DFT results

Within GGA-PBE, Ge3Si3N8 (C2) (remark: doubtful) is found to have a hole effective mass (harmonic mean over directions) of 1.476 mₑ.
Cs2Zn3N2Se (P6/mmm) was studied in GGA-PBE, where its hole effective mass (harmonic mean over directions) equals 0.592 mₑ.